DFT results

* Ga dangling bond with three N back-bonds and added NH2 near the SiO2 interface on the polar faces of GaN, at a depth of 0.7 Å in GaN, measured from interface 1 between its Ga face (0001) and SiO2: r2SCAN (remark: one site in one model; one charge is only metastable; a lower structure may be missing; the passivant also bonds to other atoms; its depth differs with its charge; the same calculation in HSE06 missed its lab check) defect transition level (+1/0) above EV of GaN -0.10 eV
* O on N's site with added H near the interface of Si3N4 on the polar faces of GaN, 3.9 Å into the GaN from interface 1, the Ga face, (0001), of GaN against Si3N4: HISS (remark: one site in one model; the same calculation in HSE06 missed its lab check) defect transition level (+2/0) above EV of GaN 2.51 eV
* H interstitial near the interface of pseudomorphic Al0.5Ga0.5N with GaN(0001), in GaN, 2.7 Å from the Ga-face GaN(0001)/Al0.5Ga0.5N interface (no. 1), bonded to 1 N for q = +1 and 3 Ga for q = -1: HISS (remark: one site in one model; a metastable level in HSE06; the same calculation in HSE06 missed its lab check) defect transition level (0/-1) above EV of GaN 2.43 eV
* substitutional C on the N site near the interface of Al2O3 on GaN(0001), at a depth of 1.5 Å in GaN, measured from interface 1 between its Ga face (0001) and Al2O3: HISS (remark: one site in one model; a metastable level in HSE06; includes a wider rearrangement of the stack; the same calculation in HSE06 missed its lab check) defect transition level (+2/+1) above EV of GaN 1.69 eV
* near-interface O_i at the GaN(0001)/Al2SiO5 interface, 5.4 Å into the GaN from interface 2, the N face, (000-1), of GaN against Al2SiO5, bonded to 4 Ga at charge +2, bonded to 3 Ga at charge -2: TASK (remark: one site in one model; includes a wider rearrangement of the stack; the defect moves or rebonds away from this site; the same calculation in HSE06 missed its lab check) defect transition level (+2/+1) above EV of GaN 1.16 eV, defect transition level (+1/0) above EV of GaN 1.17 eV
* interstitial H near the interface of HfO2 on GaN(0001), 2.4 Å into the GaN from interface 2, the N face, (000-1), of GaN against HfO2, bonded to 1 N at charge +1, bonded to 3 Ga at charge -1: TASK (remark: one site in one model; its depth differs with its charge; the same calculation in HSE06 missed its lab check) defect transition level (+1/-1) above EV of GaN 3.03 eV